crystal	case	method	remark	initial-state contribution to the Ga 1s binding energy shift from the average over Ga atoms in the defect-free film [eV]	initial-state gallium 1s core-electron binding energy minus that of the same atom without the defect [eV]
amorphous In-Ga oxide (In:Ga = 1:5)	Ga atom (bonded to 4 O; 3.50 Å from the defect) at interstitial H (charge -1; as a hydroxyl; nearest metals Ga at 2.2 Å, In at 2.6 Å, Ga at 2.8 Å, Ga at 2.8 Å and Ga at 3.1 Å)	r²SCAN	not checked against measurements; a learned potential made the glass; metals trap two of the electrons, and in HSE06 such forms are almost never as stable as charge +1; includes a lasting rearrangement of the glass; without the cell's charged background, about 0.2 eV higher per unit of positive charge; with the core hole its sign may differ	0.07	0.30
amorphous InGaZnO_x (In/Ga/Zn molar ratio 1/4/1)	Ga atom (bonded to 4 O; 3.64 Å from the defect) at interstitial H (charge +1; as a hydroxyl; nearest metals Ga at 2.4 Å, Zn at 2.5 Å, In at 2.6 Å, In at 2.8 Å and Zn at 3.4 Å)	r²SCAN	not checked against measurements; a learned potential made the glass; without the cell's charged background, about 0.2 eV higher per unit of positive charge; with the core hole its sign may differ	0.51	0.11
Ga₂O₃ in the amorphous state	Ga atom (bonded to 4 O; to 5 O without the defect; 2.50 Å from the defect) at interstitial H (charge -1; as a hydroxyl; nearest metals Ga at 2.3 Å, Ga at 2.3 Å, Ga at 2.4 Å, Ga at 2.5 Å and Ga at 2.9 Å)	r²SCAN	not checked against measurements; a learned potential made the glass; metals trap two of the electrons; includes a lasting rearrangement of the glass; without the cell's charged background, about 0.2 eV higher per unit of positive charge; with the core hole its sign may differ	0.08	0.21
a-GaZnO (Ga:Zn = 2:1)	Ga atom (with a share of the trapped electrons; neighbours O at 1.89, 1.91 and 1.92 Å; nearest metal Ga at 2.55 Å; 1.58 Å from the defect) at an O vacancy holding one H (charge -1; as H on metal; the missing O was bonded to 3 Ga; nearest metals Ga at 1.6 Å, Ga at 1.7 Å, Ga at 2.2 Å, Zn at 3.3 Å and Ga at 3.5 Å)	r²SCAN	not checked against measurements; a learned potential made the glass; metals trap two of the electrons; without the cell's charged background, about 0.2 eV higher per unit of positive charge; with the core hole its sign may differ	0.02	-0.25